compound  symmetry  theory  volume [Å³/atom]
ZrGe<sub>3</sub>O<sub>8</sub>  #3  GGA-PBEsol  10
HfTiNb2Co2Si4  Cm  r2SCAN+rVV10  14
MgHg<sub>2</sub>STe<sub>2</sub>  #1  GGA-PBEsol  31
PdTl2Br4Cl2  I4/mmm  HSE  30
Hf<sub>3</sub>Ti<sub>5</sub>Ru<sub>2</sub>  #1  GGA-PBEsol  17
Nb<sub>2</sub>MoW<sub>5</sub>  #71  OFR2  16
TaNb<sub>5</sub>In<sub>2</sub>  #139  optB88-vdW  19
YFeCrSi<sub>2</sub>  #119  GGA-PBEsol  15